InGaS3 (space group Cmc21) was studied in r2SCAN+rVV10, where its lowest E_f (antisite pair) equals 0.64 eV.

Nb7 O32 Si8 Ti1 (space group No. 121) was studied in DFT-r2SCAN (remark: the magnetic order is undecided), where its magnetic moment per atom equals 0.15 μB per atom.

A neutral Hf vacancy in HfRh2Sn2 (space group Pmmn) was studied in DFT-r2SCAN, where its vacancy-induced change in total magnetic moment equals 0.87 μB.

Within HSE06, as a correction to r2SCAN+rVV10, the (102) face of stannite Cu2CdSiTe4 (against: water) is found to have a HSE06 ionisation potential (IP) of 5.31 eV and an E_vac − EC (HSE06) of 4.02 eV.

Au1 Pt1 (space group No. 166) was studied in DFT-r2SCAN, where its volume equals 16.3 Å³/atom.

Hf1 N1 Ta1 (space group No. 129) was studied in DFT-PBEsol, where its computed energy gap equals 0.00 eV.

Within DFT-r2SCAN, the (02-21) surface of HfNi6Si4 (space group R-3m) is found to have a vacuum work function of 4.66 eV.

Within DD-r2SCANH with spin-orbit coupling, Ca1 O3 Pb2 (space group No. 62) is found to have a difference between the lowest direct and fundamental band gaps (E_dir − Eg) in DD-r2SCANH of 0.40 eV.